DFT results

DFT-r2SCAN gives Pd3AgZn (C2/m) a shortest distance between two atoms of 2.580 Å.